First-principles data

HSE06 on r²SCAN geometries predicts that an O atom (bonded to 2 In and 2 Zn at 2.02 to 2.20 Å) in a-InGaZnO (In:Ga:Zn = 5:1:6) (defect-free, quenched sample 4) (remark: such values missed their lab check; a learned potential made the glass) has a ¹⁷O C_Q of -3.67 MHz.

DD-r²SCAN predicts that the point defect Rh_i in diamond cubic Si (Fd-3m) (net spin 2 μB at charge +1 and 1 μB at charge 0) has a (+/0) thermodynamic transition level above the valence band edge of 0.18 eV and a (+/0) thermodynamic transition level below the conduction band edge of 0.97 eV.

HSE06 hybrid DFT gives the point defect Sb_Sn in cassiterite (SnO2) (with the pure elements as reservoirs) (remark: not checked against measurements) a formation energy for E_F in the middle of the band gap of -0.26 eV, a ground-state defect charge for E_F − E_V = E_g/2 of 1 e and a defect formation energy of the +1 charge state for E_F at the valence band edge of -1.69 eV.

RPBE + defect scattering theory predicts that the point defect Cu_Si in RhSi (Pnma) (remark: not checked against measurements; only the initial slope, as a whole at.% may add far less) has an isotropic average of the dilute-limit defect resistivity per at.% of 185 μΩ cm per at.%.

HSE06 on r²SCAN geometries predicts that an O atom (bonded to 2 In and 2 Zn at 1.91 to 2.28 Å) in a-InGaZnO (In:Ga:Zn = 4:1:1) (defect-free, quenched sample 4) (remark: such values missed their lab check; a learned potential made the glass) has a ¹⁷O C_Q of 2.09 MHz.

r²SCAN+rVV10//rev-vdW-DF2 gives the loss of one H atom from adsorbed CH3NHCH2C to the Ni(111) surface, leaving CH3NHCHC* and H* (remark: the same calculation in rev-vdW-DF2 missed its lab check) an energy barrier for the surface reaction from the adsorbed initial state of 0.52 eV.

transition-state theory on rev-vdW-DF2//r²SCAN+rVV10 predicts that the reaction C6H11O* + H2O → C6H12O + OH* at a full inhibitor layer of 3-hexyne (bound by hexyne + H* → C6H11*; 2.7 per nm²) on OH-terminated amorphous TiO2 (4.1 OH nm⁻²) (1.46 nm² cell, gas at 10 Pa) (remark: r2SCAN+rVV10 missed its lab check on layers' densities and losses; one patch of a glass that a learned potential made) has an activation energy of the reaction from the adsorbed state, from the local Arrhenius slope at 250 °C of 0.81 eV, a common logarithm of the forward reaction rate coefficient (per second, from the adsorbed state) at 250 °C of 4.4, a log10 of the back-reaction rate constant in s⁻¹ at 250 °C of 10.8 and a decadic logarithm of the reaction probability per incident molecule at 250 °C of -5.8.

rev-vdW-DF2 gives the reaction Cu(hfac)2* → Cu(hfac)* + hfac* on Cu(111) (hfac: hexafluoroacetylacetonate) a d(Cu–O) at the transition state for the bond being cleaved of 2.46 Å, a magnitude of the imaginary frequency at the transition state in the rigid-slab approximation of 44 cm⁻¹, a net Bader charge of the adsorbate at the transition state of -1.02 e and a zero-point vibrational energy correction to the forward reaction barrier of 0.00 eV.